Calculated properties

* AgKNa2O2 in Pnnm, no. 58: DFT-r2SCAN electron density-of-states effective mass 1.0 m_e, NC (300 K) 2.6e+19 cm^-3, gap to the next-higher conduction band 0.87 eV, effective mass of a hole (m*h) 7.3 m_e, hole DOS effective mass 12 m_e, effective density of states at the valence band edge at room temperature 1e+21 cm^-3
* V4CrGa4 in I4/mmm: DFT-r2SCAN Ga 4p PDOS per atom integrated over occupied states 2.4, barycentre of the filled part of the Ga 4p band referenced to the Fermi energy -3.81 eV
* Au4Ba2Ge3Sb in P-4m2, no. 115: DFT-r2SCAN colour parameter L* 74, CIELAB red-green coordinate a* 0.00, yellowness (b*) -2, CIE 1976 a,b chroma 2
* La5Pt2In in I4/mcm: DFT-r2SCAN La 5d PDOS per atom integrated over occupied states 2.1, barycentre of the filled part of the La 5d band referenced to the Fermi energy -1.83 eV, La 4f PDOS per atom integrated over occupied states 0.2, barycentre of the filled part of the La 4f band referenced to the Fermi energy -1.71 eV, Pt 5d PDOS per atom integrated over occupied states 8.9, barycentre of the filled part of the Pt 5d band referenced to the Fermi energy -3.58 eV
* AgO8S2V in R-3, no. 148: r2SCAN+U C15 1.5 GPa
* Mn(SO4)F in C2/c: r2SCAN+U electron density-of-states effective mass 1.6 m_e, NC (300 K) 5.3e+19 cm^-3, spacing of the two lowest conduction bands in the spin channel of the CBM 1.84 eV, effective mass of a hole (m*h) 2.9 m_e, hole DOS effective mass 3.4 m_e, effective density of states at the valence band edge at room temperature 1.6e+20 cm^-3
* Ba3Hf2O5S2 in I4/mmm, no. 139: DFT-HSE06 calculated Eg^dir 3.77 eV, calculated SOC-corrected band gap 3.62 eV, calculated minimum direct band gap with spin-orbit coupling 3.62 eV
* Co3NiSb12 in R-3: DFT-r2SCAN calculated SOC-corrected band gap 0.00 eV
* AcAs2K3S8 in C2/c, no. 15: r2SCAN+rVV10 K 3p PDOS per atom integrated over occupied states 6.0, band center ε_3p − E_VBM of occupied K states -12.77 eV, Ac 6d PDOS per atom integrated over occupied states 1.8, Ac 5f PDOS per atom integrated over occupied states 0.4, band center ε_5f − E_VBM of occupied Ac states -2.00 eV, As 4s PDOS per atom integrated over occupied states 1.4
* C18H20N2O14S2 in P-1, no. 2: r2SCAN+rVV10 calculated Eg^dir 1.49 eV
* Mg12Sc in I4/mmm, no. 139: DFT-r2SCAN average Sc Bader charge 1.21 e, average Mg Bader charge 0.70 e
* Al3Cu2 in P-3m1, no. 164: DFT-r2SCAN main component Vzz of the EFG tensor at Cu 0.41 ×10²¹ V/m², quadrupole asymmetry parameter for copper 0.00, absolute value of eQV_zz/h at the copper nucleus 2.18 MHz, highest zero-field quadrupole resonance frequency of the Cu nuclei 1.09 MHz